First-principles data

crystal	symmetry	system	method	remark	result
CoPt$_{5}$(10-10) slab	P-62m	16.4 Å thick film	r2SCAN	-	E$_{vac}$ − E$_{F}$ 5.19 eV
Ti13Si3	Pmm2	-	WC	-	DOS near E$_{F}$ (about ±0.4 eV) 1.080 states/eV per atom
LiUO$_{3}$(11-20) slab	R3c	8.1 Å thick film	HSE06	-	maximum site-projected spin moment 0.865 μB
GeSi$_{5}$	R32	-	optB86b-vdW	-	calculated minimum direct band gap 0.867 eV
Sc$_{2}$CuS	-	slab cut parallel to the (110) plane, about 10 Å thick, orientation given in the ordered crystal's axes, with lutetium in place of the outermost scandium	BEEF-vdW	-	DOS near E$_{F}$ (about ±0.2 eV) 0.749 states/eV per atom
IrIn$_{2}$(110) slab	Fm-3m	8.9 Å thick film	HSE06	doubtful: it includes the strain energy of another functional's geometry	surface energy γ 1.05 J/m2
Sr$_{3}$MgC$_{8}$	Cm	-	r2SCAN	-	effective mass of electrons 0.61 mₑ
Ni$_{3}$C(11-20) slab	P6$_{3}$22	9.0 Å thick film	HISS	-	calculated band gap E$_{g}$ 0.00 eV
LiH$_{3}$N$_{3}$C$_{3}$O$_{3}$Cl	R3m	substitutional Se on the Cl site, substitution level 1/4	optB88-vdW	-	calculated widest DOS gap near the Fermi level E$_{F}$ 2.866 eV; calculated HOMO-LUMO energy gap ΔE$_{HL}$ 0.176 eV
SnGe	P6$_{3}$mc	-	PBEsol	-	mean atomic volume 28.5 Å³/atom
Ti4Pt5Zn	P4/mmm	(101) surface, 11.1 Å film	PBEsol	-	surface energy γ 2.42 J/m2
Y6P2SbAs3	Cm	-	r2SCAN	-	density 5.233 g cm⁻³; mean distance to the closest neighbouring atom 2.885 Å; a-axis length 21.49 Å; b lattice parameter 4.121 Å; c 7.156 Å; β angle of the conventional unit cell 109.4 degrees